Computed values

## low-density a-InGaZnO₄ (ρ = 5.24 g/cm³), O atom (bonded to 1 In, 1 Ga and 1 Zn at 1.82 to 2.17 Å), pristine, quenched model 3
LAK on r2SCAN geometries results
remark: such values missed their lab check; a learned potential made the glass
C_Q (e²qQ/h) of ¹⁷O: 4.00 MHz